Computed values

When the (10-10) surface plane of anti-CdI2-type Ta2C (8.1 Å slab) is calculated with DFT-PBE, the work function is 3.72 eV.
We ran DFT-PBEsol on the (0 0 1) surface plane of W2MoSi6 [Fmmm] (13.6 Å slab) and found that its work function is 4.40 eV.
We ran rVV10 on the (0001) surface plane of WRu3 [P63/mmc] (8.6 Å slab) and found that its work function is 5.03 eV.
We ran DFT-PBE on the (1 1 0) surface plane of NbP [I41md] (7.0 Å slab) and found that its work function is 3.90 eV.
We ran DFT-PBE on the (10-10) surface of Ti3CN2 [P-3m1] (7.9 Å film) and found that its work function is 3.90 eV.
When neutral vanadium on the Cr site (6-fold site) in a sheet of VCr2SeSTe4 (27 atoms/cell) is calculated with DFT-r2SCAN (remark: not the ground state; doubtful), the work function is 4.87 eV.
We ran r2SCAN+rVV10 on a sheet of Ge3SSeTe [P3m1] (3L) (remark: doubtful) and found that its work function is 6.06 eV.
When the (0 1 0) surface plane of Hf2TiCN2 [Imm2] (9.0 Å slab) is calculated with DFT (LDA), the work function is 2.99 eV.
When the (1 1 0) surface plane of half-Heusler MgCuSn (6.5 Å slab) is calculated with rev-vdW-DF2, the work function is 4.28 eV.
We ran DFT-PBE on the (0001) surface plane of tistarite (Ti2O3) (4.6 Å slab) and found that its work function is 3.13 eV. Experimentally, Ti2O3 (R-3c) has a work function of 3.9 eV (single crystal, (10-12) face, UHV cleaved).
When Cd_Bi in a sheet of SnBiSbSe4 (1 in every 4 substituted) is calculated with PBE+D3(BJ) (remark: doubtful), the work function is 5.58 eV.
When the (1 0 0) surface plane of TlInBi2 [Pmma] (4.8 Å slab) is calculated with revPBE, the work function is 3.53 eV.
When the (0001) surface plane of CrSn2 [P6222] (12.4 Å slab) is calculated with DFT-PBE, the work function is 3.91 eV.
We ran DFT-PBE on the (1 0 0) surface plane of W4Re [C2/m] (6.5 Å slab) and found that its work function is 4.48 eV.
We ran DFT-PBEsol on a sheet of ZrTe2 and found that its work function is 4.95 eV.
When a sheet of GaSbTe3 is calculated with DFT-PBE (remark: doubtful), the work function is 4.83 eV.
We ran DFT-PBEsol on the (10-10) surface plane of HfTa2C3 [P-3m1] (11.0 Å slab) and found that its work function is 4.49 eV.
When the (1 1 0) surface plane of TiIn [P4/mmm] (10.5 Å slab) is calculated with DFT-PBEsol, the work function is 4.17 eV.
We ran DFT-PBEsol on the (0001) surface plane of Ag [R-3m] (14.0 Å slab) and found that its work function is 4.55 eV. Measurements on Ag (phase not stated) find a work function of 4.3 eV (in vacuum).
We ran DFT (LDA) on the (11-20) surface plane of TiMoC [P3m1] (6.0 Å slab) and found that its work function is 3.77 eV.
When the (1 1 1) surface plane of Cu3Au-type Pt3Zn (8.9 Å slab) is calculated with PW91, the work function is 5.24 eV.
When the (010) surface of Pt2GeSi [P21/m] (7.3 Å film) is calculated with DFT-PBEsol, the work function is 4.81 eV.
We ran PW91 on the (1 1 1) surface plane of cubic YSn3 (10.7 Å slab) and found that its work function is 3.88 eV.
We ran DFT-PBEsol on the (1 1 0) surface plane of ordered Cs0.25K0.75 [P4/mmm] (7.6 Å slab) and found that its work function is 2.20 eV.